Hg5H2ClF2 (space group C2/m) by r2SCAN+rVV10 → hyperbolic window width ΔE 4.16 eV, CIELAB chroma C*$_{ab}$ 2, L* 74, a* (+ red, − green) 1, colour coordinate b* 2, minimum principal-axis plasma energy ħω_p,min 0.38 eV